- a shorted capacitor of polar (Pca21) Hf0.5Zr0.5O2 (001) between Si-ended WSi2(001) electrodes, 8 cation planes thick, ordered alloy, tetragonal WSi2 strained to fit the film, abrupt single-domain model, polarization counted from cubic fluorite, polarized from bottom to top, with one O moved from the film's outermost layer into the electrode at the top interface, one per 53 Å², neutral cell, planes counted from the interface that the polarization points away from: r2SCAN+rVV10 (remark: not checked against measurements) shift of the local bands in cation layer 1 caused by the defect, measured from the Fermi energy -0.09 eV, shift of the local bands in cation layer 2 caused by the defect, measured from the Fermi energy -0.17 eV, shift of the local bands in cation layer 3 caused by the defect, measured from the Fermi energy -0.25 eV, shift of the local bands in cation layer 4 caused by the defect, measured from the Fermi energy -0.32 eV, shift of the local bands in cation layer 5 caused by the defect, measured from the Fermi energy -0.38 eV, shift of the local bands in cation layer 6 caused by the defect, measured from the Fermi energy -0.44 eV
- wurtzite-phase Al0.67Sc0.33N (0001) layer between two grounded Si-terminated NiSi2 (111) contacts, 8 cation planes thick, ordered alloy with zigzag chains of the rarer cation, fluorite-type NiSi2 strained to fit the film, abrupt single-domain model, polarized from bottom to top, with one N moved from the film's outermost layer into the electrode at the bottom interface, one per 83 Å², neutral cell, planes counted from the interface that the polarization points away from: r2SCAN+rVV10 (remark: not checked against measurements; an electrode reconstructed; the defect is spread over several sites) shift of the local bands in cation layer 1 caused by the defect, measured from the Fermi energy -0.15 eV, shift of the local bands in cation layer 2 caused by the defect, measured from the Fermi energy -0.08 eV, shift of the local bands in cation layer 3 caused by the defect, measured from the Fermi energy -0.05 eV, shift of the local bands in cation layer 4 caused by the defect, measured from the Fermi energy -0.05 eV, shift of the local bands in cation layer 5 caused by the defect, measured from the Fermi energy -0.04 eV, shift of the local bands in cation layer 6 caused by the defect, measured from the Fermi energy -0.02 eV
- ferroelectric orthorhombic (Pca2_1) Hf0.5Zr0.5O2(001) sandwiched between RuAl(110) electrodes under short-circuit conditions, 8 cation planes thick, ordered alloy, CsCl-type RuAl strained to fit the film, abrupt single-domain model, polarization counted from cubic fluorite, polarized from bottom to top, with one O vacancy in the outermost layer at the bottom interface, one per 79 Å², neutral cell, planes counted from the interface that the polarization points away from: r2SCAN+rVV10 (remark: not checked against measurements) shift of the local bands in cation layer 1 caused by the defect, measured from the Fermi energy 0.03 eV, shift of the local bands in cation layer 2 caused by the defect, measured from the Fermi energy -0.07 eV, shift of the local bands in cation layer 3 caused by the defect, measured from the Fermi energy -0.06 eV, shift of the local bands in cation layer 4 caused by the defect, measured from the Fermi energy -0.05 eV, shift of the local bands in cation layer 5 caused by the defect, measured from the Fermi energy -0.04 eV, shift of the local bands in cation layer 6 caused by the defect, measured from the Fermi energy -0.03 eV
- (001)-oriented polar orthorhombic Hf0.5Zr0.5O2 (space group Pca2_1) between short-circuited oxygen-terminated IrO2(100) electrodes, 8 cation planes thick, ordered alloy, rutile IrO2 strained to fit the film, abrupt single-domain model, polarization counted from cubic fluorite, polarized from bottom to top, with one O moved from the film's outermost layer into the electrode at the bottom interface, one per 79 Å², neutral cell, planes counted from the interface that the polarization points away from: r2SCAN+rVV10 (remark: not checked against measurements; the defect is spread over several sites; the film became distorted at an interface) shift of the local bands in cation layer 1 caused by the defect, measured from the Fermi energy -0.22 eV, shift of the local bands in cation layer 2 caused by the defect, measured from the Fermi energy -0.41 eV, shift of the local bands in cation layer 3 caused by the defect, measured from the Fermi energy -0.37 eV, shift of the local bands in cation layer 4 caused by the defect, measured from the Fermi energy -0.25 eV, shift of the local bands in cation layer 5 caused by the defect, measured from the Fermi energy -0.22 eV, shift of the local bands in cation layer 6 caused by the defect, measured from the Fermi energy -0.17 eV
- ferroelectric Pca2_1 Hf0.5Zr0.5O2(111) film sandwiched between Ru(0001) electrodes under short-circuit conditions, 6 cation planes thick, ordered alloy, hcp Ru strained to fit the film, abrupt single-domain model, polarization counted from cubic fluorite, polarized from bottom to top, with one O vacancy just under cation plane 3 from the bottom (by its place in the cubic fluorite), on a site that is fourfold in the bulk, one per 45 Å², neutral cell, planes counted from the interface that the polarization points away from: r2SCAN+rVV10 (remark: not checked against measurements) shift of the local bands in cation layer 1 caused by the defect, measured from the Fermi energy -0.02 eV, shift of the local bands in cation layer 2 caused by the defect, measured from the Fermi energy -0.02 eV, shift of the local bands in cation layer 3 caused by the defect, measured from the Fermi energy 0.06 eV, shift of the local bands in cation layer 4 caused by the defect, measured from the Fermi energy -0.06 eV, shift of the local bands in cation layer 5 caused by the defect, measured from the Fermi energy -0.02 eV, shift of the local bands in cation layer 6 caused by the defect, measured from the Fermi energy 0.00 eV
- MFM capacitor at 0 V (ferroelectric: Pca21 Hf0.5Zr0.5O2 (111), both electrodes: Pt (111)), 6 cation planes thick, ordered alloy, fcc Pt strained to fit the film, abrupt single-domain model, polarization counted from cubic fluorite, polarized from bottom to top, with one O vacancy just under cation plane 2 from the bottom (by its place in the cubic fluorite), on a site that is threefold in the bulk, one per 45 Å², neutral cell, planes counted from the interface that the polarization points away from: r2SCAN+rVV10 (remark: not checked against measurements; an electrode reconstructed; the defect is spread over several sites) shift of the local bands in cation layer 1 caused by the defect, measured from the Fermi energy -0.60 eV, shift of the local bands in cation layer 2 caused by the defect, measured from the Fermi energy -0.51 eV, shift of the local bands in cation layer 3 caused by the defect, measured from the Fermi energy -0.44 eV, shift of the local bands in cation layer 4 caused by the defect, measured from the Fermi energy -0.27 eV, shift of the local bands in cation layer 5 caused by the defect, measured from the Fermi energy -0.20 eV, shift of the local bands in cation layer 6 caused by the defect, measured from the Fermi energy -0.12 eV
- a shorted capacitor of polar (Pca21) Hf0.5Zr0.5O2 (111) between Rh(111) electrodes, 6 cation planes thick, ordered alloy, fcc Rh strained to fit the film, abrupt single-domain model, polarization counted from cubic fluorite, polarized from bottom to top, with one O vacancy in the outermost layer at the top interface, one per 45 Å², neutral cell, planes counted from the interface that the polarization points away from: r2SCAN+rVV10 (remark: not checked against measurements) shift of the local bands in cation layer 1 caused by the defect, measured from the Fermi energy -0.04 eV, shift of the local bands in cation layer 2 caused by the defect, measured from the Fermi energy -0.07 eV, shift of the local bands in cation layer 3 caused by the defect, measured from the Fermi energy -0.10 eV, shift of the local bands in cation layer 4 caused by the defect, measured from the Fermi energy -0.12 eV, shift of the local bands in cation layer 5 caused by the defect, measured from the Fermi energy -0.12 eV, shift of the local bands in cation layer 6 caused by the defect, measured from the Fermi energy -0.03 eV
- parallel-plate capacitor of wurtzite-type AlN(0001) with both W(110) plates grounded, 8 cation planes thick, bcc W strained to fit the film, abrupt single-domain model, polarized from bottom to top, with one N moved from the film's outermost layer into the electrode at the top interface, one per 42 Å², neutral cell, planes counted from the interface that the polarization points away from: r2SCAN+rVV10 (remark: not checked against measurements) shift of the local bands in cation layer 1 caused by the defect, measured from the Fermi energy -0.05 eV, shift of the local bands in cation layer 2 caused by the defect, measured from the Fermi energy -0.19 eV, shift of the local bands in cation layer 3 caused by the defect, measured from the Fermi energy -0.33 eV, shift of the local bands in cation layer 4 caused by the defect, measured from the Fermi energy -0.48 eV, shift of the local bands in cation layer 5 caused by the defect, measured from the Fermi energy -0.63 eV, shift of the local bands in cation layer 6 caused by the defect, measured from the Fermi energy -0.77 eV
- (001)-oriented polar orthorhombic Hf0.5Zr0.5O2 (space group Pca2_1) between short-circuited titanium-terminated TiN(111) electrodes, 8 cation planes thick, ordered alloy, rock-salt TiN strained to fit the film, abrupt single-domain model, polarization counted from cubic fluorite, polarized from bottom to top, with one O vacancy between cation planes 6 and 7 from the bottom, on a site that is threefold in the bulk, one per 79 Å², neutral cell, planes counted from the interface that the polarization points away from: r2SCAN+rVV10 (remark: not checked against measurements; the film became distorted at an interface) shift of the local bands in cation layer 1 caused by the defect, measured from the Fermi energy 0.00 eV, shift of the local bands in cation layer 2 caused by the defect, measured from the Fermi energy 0.00 eV, shift of the local bands in cation layer 3 caused by the defect, measured from the Fermi energy 0.01 eV, shift of the local bands in cation layer 4 caused by the defect, measured from the Fermi energy 0.02 eV, shift of the local bands in cation layer 5 caused by the defect, measured from the Fermi energy 0.03 eV, shift of the local bands in cation layer 6 caused by the defect, measured from the Fermi energy 0.05 eV
- ferroelectric Pca2_1 Hf0.5Zr0.5O2(001) film sandwiched between Mo(110) electrodes under short-circuit conditions, 8 cation planes thick, ordered alloy, bcc Mo strained to fit the film, abrupt single-domain model, polarization counted from cubic fluorite, polarized from bottom to top, with one O vacancy between cation planes 5 and 6 from the bottom, on a site that is fourfold in the bulk, one per 79 Å², neutral cell, planes counted from the interface that the polarization points away from: r2SCAN+rVV10 (remark: not checked against measurements) shift of the local bands in cation layer 1 caused by the defect, measured from the Fermi energy 0.00 eV, shift of the local bands in cation layer 2 caused by the defect, measured from the Fermi energy 0.00 eV, shift of the local bands in cation layer 3 caused by the defect, measured from the Fermi energy 0.00 eV, shift of the local bands in cation layer 4 caused by the defect, measured from the Fermi energy 0.00 eV, shift of the local bands in cation layer 5 caused by the defect, measured from the Fermi energy 0.09 eV, shift of the local bands in cation layer 6 caused by the defect, measured from the Fermi energy 0.11 eV
- ferroelectric orthorhombic (Pca2_1) Hf0.5Zr0.5O2(001) sandwiched between RhAl(110) electrodes under short-circuit conditions, 8 cation planes thick, ordered alloy, CsCl-type RhAl strained to fit the film, abrupt single-domain model, polarization counted from cubic fluorite, polarized from bottom to top, with one O moved from the film's outermost layer into the electrode at the bottom interface, one per 79 Å², neutral cell, planes counted from the interface that the polarization points away from: r2SCAN+rVV10 (remark: not checked against measurements; an electrode reconstructed) shift of the local bands in cation layer 1 caused by the defect, measured from the Fermi energy -0.04 eV, shift of the local bands in cation layer 2 caused by the defect, measured from the Fermi energy -0.06 eV, shift of the local bands in cation layer 3 caused by the defect, measured from the Fermi energy -0.06 eV, shift of the local bands in cation layer 4 caused by the defect, measured from the Fermi energy -0.03 eV, shift of the local bands in cation layer 5 caused by the defect, measured from the Fermi energy -0.02 eV, shift of the local bands in cation layer 6 caused by the defect, measured from the Fermi energy -0.01 eV